Calculations on the (0001) surface of Pt2S3 (space group R-3m) (ending in S over Pt, S and S) with r2SCAN+rVV10 yield a work function of 5.58 eV.
With r2SCAN with HSE06 band edges, we obtain for Zr on Y's site in YZnAsO (space group P4/nmm) (remark: further charges may be stable) a zero phonon line (hole capture at charge 0) of 1.14 eV, a relaxation energy (hole capture at charge 0) of 0.30 eV, a mean phonon energy (hole capture at charge 0) of 59 meV, a lower bound on the Huang Rhys factor (hole capture at charge 0) of 5.0, a classical barrier to nonradiative capture (hole capture at charge 0) of 0.59 eV and an emission peak if radiative (hole capture at charge 0) of 0.84 eV.
With HSE, we obtain for the (10-1) surface plane of rubidium oxide (RbO3) (space group P2_1/c) (terminated by O over Rb, from the bulk band edges) an electron affinity of 2.71 eV.
Calculations on the (001) surface of MgV4O8 (space group C2) (ending in V2O2 over O) with r2SCAN+U yield a theoretical gap at face of 0.51 eV.
With r²SCAN, we obtain for the (100) surface of perovskite SrIrO3 (space group Pnma) (ending in half a plane of Ir2O2 over Sr, 2 O, 2 O, Sr and Ir2O2) a surface energy of 1.25 J/m2.
Calculations on the (101) surface of Sr2Ir4InSb3 (space group P-4m2) (ending in 2 Sr over IrIn) with r²SCAN yield a work function of 2.22 eV.
Calculations on the (001) surface plane of Cs3HSe2O8 (space group P2_1/m) (terminated by O over Cs) with r²SCAN yield a surface energy of 0.21 J/m2.
With r2SCAN+rVV10, we obtain for the (100) surface plane of BiTeO3I (space group P2_1/c) (terminated by I over Te) a cleavage energy of 20.8 meV/Å² and a tensile surface stress averaged over directions of 0.1 N/m.
Calculations on the point defect Li_Zn in magnesium cadmium zinc telluride (MgCd2ZnTe4) (space group I-4) (under the most favorable growth conditions for the defect) with r2SCAN+rVV10 with HSE06 band edges yield a formation energy with Fermi level in mid gap of 0.13 eV.
With r2SCAN with HSE06 band edges, we obtain for the point defect Sn_Zn in lithium zinc tin selenide (Li2ZnSnSe4) (space group Pc) an emission width at 300 K (hole capture at charge 0) of 0.40 eV.
Calculations on a self-trapped hole (STH) in silver magnesium indium selenide (AgMg2InSe4) (space group I-42m) with r2SCAN+rVV10 (remark: no self-trapped carrier was found) yield a trapping energy of 0.00 eV.
Calculations on the (001) surface plane of VTiMnSe2S2 (space group Cm) (terminated by Se over TiS, from the bulk band edges) with HSE yield an electron affinity of 4.29 eV.
With r2SCAN with HSE06 band edges, we obtain for Sn on In's site in RbIn5S8 (space group C2/m) (site 2d at 0 0.5 0.5, in the growth that favours it most) (remark: further charges may be stable) a formation energy with Fermi level at valence band top (charge +1) of -1.39 eV and a formation energy with Fermi level at valence band top (charge -1) of 2.80 eV.
Calculations on the point defect V_Se in HgCu2SiTe2Se2 (space group C2) (under the most favorable growth conditions for the defect) with r2SCAN+rVV10 with HSE06 band edges yield a formation energy with Fermi level at valence band top (charge 0) of 1.23 eV, a formation energy with Fermi level at valence band top (charge -1) of 2.03 eV and a formation energy with Fermi level at valence band top (charge -2) of 3.03 eV.
With r²SCAN, we obtain for the (100) surface plane of erbium molybdenum carbide (Er2Mo2C3) (space group C2/m) (terminated by a half layer of C over Er) a work function of 4.44 eV.
With r2SCAN+U, we obtain for the (11-23) surface of Sc3MoO6 (space group R-3) (ending in half a plane of O over half a plane of Mo, half a plane of O and O) an outer atoms move out from slab middle (O) of -0.28 Å.
With HSE, we obtain for the (01-12) surface of Rb4CaBr6 (space group R-3c) (ending in half a plane of Rb over Br, from the bulk band edges) an electron affinity of 0.16 eV.
With HSE, we obtain for Ba vacancy in Ba3TiS5 (space group I4/mcm) (site 8h at 0.16 0.66 0) a transition level above valence band (+2/0) of 0.72 eV, a transition level below conduction band (+2/0) of 1.49 eV, a transition level above valence band (0/-2) of 0.89 eV and a transition level below conduction band (0/-2) of 1.32 eV.
Calculations on interstitial La in orthorhombic LaScO3 (space group Pnma) with r2SCAN with HSE06 band edges (remark: further charges may be stable) yield a transition level above valence band (+3/+2) of 4.13 eV, a transition level below conduction band (+3/+2) of 1.72 eV, a transition level above valence band (+2/+1) of 4.56 eV, a transition level below conduction band (+2/+1) of 1.29 eV, a transition level above valence band (+1/-1) of 4.69 eV and a transition level below conduction band (+1/-1) of 1.16 eV.
With r²SCAN, we obtain for the (10-10) surface plane of Ba3IrC3N3 (space group P6_3/m) (terminated by N over Ba) an outer atoms move out from slab middle (N) of -0.09 Å.
Calculations on the (010) surface of Na3Mn2SbO6 (space group C2/m) (ending in NaMn over 2 O) with r2SCAN+U yield a surface energy of 0.93 J/m2.
With r²SCAN, we obtain for the (110) surface of MnPt5 (space group C2/m) (ending in half a plane of Pt over Pt, Pt, Pt and Pt) a work function of 5.33 eV.
Calculations on N on Se's site in Ag3SbSe2S2 (space group C2) with r2SCAN+rVV10 with HSE06 band edges yield a unpaired electrons (charge 0) of 1 and a unpaired electrons (charge -1) of 0.00.
Calculations on interstitial C in Dy2O3 (space group Ia-3) with r2SCAN with HSE06 band edges (remark: 4f levels left out) yield a transition level above valence band (0/-1) of 3.68 eV, a transition level below conduction band (0/-1) of 1.81 eV, a transition level above valence band (-1/-2) of 4.50 eV and a transition level below conduction band (-1/-2) of 0.98 eV.
With r2SCAN with HSE06 band edges, we obtain for the point defect Li_Mg in beta-Mg2Si (under the most favorable growth conditions for the defect) a formation energy with Fermi level at valence band top (charge 0) of 0.47 eV and a formation energy with Fermi level at valence band top (charge -1) of 0.49 eV.
Calculations on the point defect V_O in aluminum tantalum oxide (AlTaO4) (space group C2/m) (on the 4i (0.14, 0, 0.03) site) with r2SCAN with HSE06 band edges (remark: further charges may be stable) yield a zero phonon line (hole capture at charge +1) of 3.87 eV, a relaxation energy (hole capture at charge +1) of 1.67 eV, a mean phonon energy (hole capture at charge +1) of 53 meV, a lower bound on the Huang Rhys factor (hole capture at charge +1) of 31.7, a classical barrier to nonradiative capture (hole capture at charge +1) of 0.72 eV and an emission peak if radiative (hole capture at charge +1) of 2.20 eV.
Calculations on the (100) surface plane of C10H8CdClN3O2 (space group P-1) (terminated by a half layer of H over H) with r2SCAN+rVV10 yield a tensile surface stress averaged over directions of 0.0 N/m.
Calculations on the point defect F_Se in wurtzite ZnSe (space group P6_3mc) with r2SCAN with HSE06 band edges yield an emission width at 300 K (hole capture at charge -1) of 0.44 eV.
With r2SCAN with HSE06 band edges, we obtain for Ge on Zn's site in CdZnGe2P4 (space group I-4) a transition level above valence band (+2/+1) of 0.90 eV, a transition level below conduction band (+2/+1) of 0.95 eV, a transition level above valence band (+1/0) of 1.20 eV and a transition level below conduction band (+1/0) of 0.64 eV.
With r2SCAN+rVV10 with HSE06 band edges, we obtain for the point defect V_Se in cadmium beryllium selenide (Cd4BeSe5) (space group I-4) (growth environment most conducive to this defect, lattice site 2c (0, 0.5, 0.25)) a formation energy with Fermi level at valence band top (charge +2) of -0.39 eV, a formation energy with Fermi level at valence band top (charge +1) of 0.97 eV, a formation energy with Fermi level at valence band top (charge 0) of 1.42 eV, a formation energy with Fermi level at valence band top (charge -1) of 3.51 eV and a formation energy with Fermi level at valence band top (charge -2) of 5.80 eV.
Calculations on an isolated Ge solute atom in tantalum nitride (Ta4N5) (space group I4/m) with r²SCAN (remark: it replaces Ta) yield a heat of solution at saturation of 3.10 eV and a change of volume of -0.5 Å³ per solute atom.
With r²SCAN, we obtain for the (110) surface plane of magnesium phosphide (Mg3P2) (space group Ia-3) (terminated by Mg3P over 2 P, from the bulk band edges) an electron affinity of 3.25 eV.